Calculated properties

Crystal & Space group & Theory & Mean E$_{vac}$ for a set of vacancies [eV] \\
\hline
C14 Laves phase ZrRu$_{2}$ & - & r2SCAN & 2.14 \\
La5Pb4 & Pnma & r2SCAN & 1.47 \\
V3Cr2 & I4/mmm & r2SCAN & 2.60 \\
Co$_{3}$Ga & P6$_{3}$/mmc, No. 194 & r2SCAN & 1.02 \\
D019 Sc$_{3}$In & - & r2SCAN & 1.78 \\
CaPtSn & Pnma & r2SCAN & 1.51 \\
CrNi$_{12}$Zn$_{3}$ & P4/mmm, No. 123 & r2SCAN & 1.49 \\
TiGe & P2$_{1}$3, No. 198 & r2SCAN & 1.23 \\
B20 manganese silicide & P2$_{1}$3, No. 198 & r2SCAN & 1.61 \\
Nb$_{5}$W$_{2}$ & R$\bar{3}$m, No. 166 & r2SCAN & 2.70 \\
Sc6FeCu5 & Immm & r2SCAN & 1.24 \\
iridium monosilicide (IrSi) & P2$_{1}$3, No. 198 & r2SCAN & 1.10 \\
Y$_{4}$Ni$_{3}$Bi$_{8}$ & P$\bar{4}$2m, No. 111 & r2SCAN+rVV10 & 0.53 \\
La2Ni15In11 & Cm & r2SCAN & 0.65 \\
YCu$_{2}$Zn$_{9}$ & I4$_{1}$/amd, No. 141 & PBEsol & 1.33 \\
GdMn$_{2}$Ge$_{2}$ & I4/mmm, No. 139 & r2SCAN & 1.54 \\
CaLa$_{2}$Sb$_{2}$ & I4/mmm, No. 139 & r2SCAN & 1.03 \\
Mn$_{6}$Fe$_{7}$ & I4/mmm, No. 139 & r2SCAN & 1.58 \\
Pd$_{2}$AgBi & Pmma, No. 51 & r2SCAN+rVV10 & 0.42 \\
CoNiSi4 & R-3m & r2SCAN & 1.90 \\
B32 NaIn & - & r2SCAN & 0.12 \\
HfV$_{2}$Ga$_{4}$ & I4/mmm, No. 139 & r2SCAN & 1.57 \\
Mg$_{3}$Au$_{2}$Zn & P$\bar{3}$m1, No. 164 & r2SCAN & 0.29 \\
SrCaZn & P4/nmm, No. 129 & r2SCAN & 1.08 \\
Y$_{2}$Pd$_{5}$Ga$_{5}$ & Pmmm, No. 47 & r2SCAN & 1.07 \\
SrZn$_{4}$ & Cmcm, No. 63 & r2SCAN & 0.98 \\
MnFe$_{14}$Co & Cmmm, No. 65 & r2SCAN & 1.91 \\
HoInSn & Cmcm & r2SCAN+rVV10 & 1.55 \\
YNi6Ge4 & P-6m2 & r2SCAN & 1.14 \\
CeFeSi & P4/nmm, No. 129 & r2SCAN & 2.07 \\
Y$_{6}$FeSb$_{2}$ & P$\bar{6}$2m, No. 189 & r2SCAN & 1.44 \\
Y$_{7}$Mg$_{3}$Ge$_{8}$ & P2$_{1}$, No. 4 & r2SCAN & 0.93 \\